Crystal, Symmetry, System, Method, Remark, Result
ruthenia (RuO2), #136, "sulfur hopping between interstitial positions, top of the 3D migration barrier, 3-fold O-coordinated S, host Ru off-lattice", r2SCAN meta-GGA, "run without spin, though r2SCAN would give the crystal moments; rough, from a coarse k-mesh", defect relaxation volume 16.0 Å^3
HfO2, Pca21, "Sc on Hf's site next to Sc on Hf's site, in its lowest form at each charge", HSE06 hybrid DFT, not checked against measurements, "Ω_rel at q = 0 3.6 Å^3; dE_f/dε for biaxial strain in the (001) plane, tension positive, q = 0 2 meV/%; ∂E_form/∂ε for [100] uniaxial loading with free lateral relaxation, tensile strain positive, charge 0 49 meV/%"
zirconium(IV) silicate (ZrSiO4), #141, "lanthanum-vacancy pair (La_Zr–V_O), ground-state structure at each charge state q", DD-r2SCAN, not checked against measurements, "trace of the relaxation volume tensor for q = -2, EF at the VBM 14.9 Å^3; charge-state -2 relaxation volume, Fermi level pinned to the conduction band edge 6.3 Å^3"
elemental silicon (Si), -, "sulfur-sulfur pair (S_Si–S_Si), ground-state structure at each charge state q", HSE06 hybrid DFT, -, "trace of the relaxation volume tensor for q = +2, EF at the VBM 1.1 Å^3; charge-state +2 relaxation volume, Fermi level pinned to the conduction band edge -4.6 Å^3; dE_f/dε_∥ ((001) biaxial strain, tension positive, charge state +2, EF = E_VBM) -8 meV/%; lowest slope of formation energy vs. tensile strain among defect orientations, uniaxial stress along [110], charge +2, Fermi level at the valence band maximum -73 meV/%; formation energy change per unit tensile strain under [110] uniaxial stress, highest value over orientations, q = +2, EF at the valence band maximum 65 meV/%"
alpha-aluminum(III) oxide, -, "yttrium-zinc pair (Y_Al–Zn_Al), ground-state structure at each charge state q", HSE06 hybrid DFT, not checked against measurements, Ω_rel at q = 0 17.9 Å^3
monoclinic gallium sesquioxide, -, "calcium-vacancy pair (Ca_Ga–V_O), ground-state structure at each charge state q", DD-r2SCAN, not checked against measurements, "trace of the relaxation volume tensor for q = -1, EF at the VBM 6.4 Å^3; charge-state -1 relaxation volume, Fermi level pinned to the conduction band edge -0.8 Å^3; dE_f/dε_∥ ((001) biaxial strain, tension positive, charge state -1, EF = E_VBM) -76 meV/%; ∂E_form/∂ε for [100] uniaxial loading with free lateral relaxation, tensile strain positive, charge -1, Fermi energy at the VBM -50 meV/%"
gallium mononitride (GaN), -, "cadmium-zinc pair (Cd_Ga–Zn_Ga), ground-state structure at each charge state q", DD-r2SCAN, not checked against measurements, "trace of the relaxation volume tensor for q = -1, EF at the VBM 10.2 Å^3; charge-state -1 relaxation volume, Fermi level pinned to the conduction band edge 4.2 Å^3; dE_f/dε_∥ ((001) biaxial strain, tension positive, charge state -1, EF = E_VBM) -140 meV/%; lowest slope of formation energy vs. tensile strain among defect orientations, uniaxial stress along [100], charge -1, Fermi level at the valence band maximum -75 meV/%; formation energy change per unit tensile strain under [100] uniaxial stress, highest value over orientations, q = -1, EF at the valence band maximum -6 meV/%"
hafnium zirconate (HfZrO4), #7, "lanthanum-nitrogen pair (La_Zr–N_O), ordered alloy, ground-state structure in each charge state", r2SCAN meta-GGA, not checked against measurements, "Ω_rel at q = 0 12.7 Å^3; dE_f/dε for biaxial strain in the (001) plane, tension positive, q = 0 -187 meV/%; ∂E_form/∂ε for [100] uniaxial loading with free lateral relaxation, tensile strain positive, charge 0 -84 meV/%"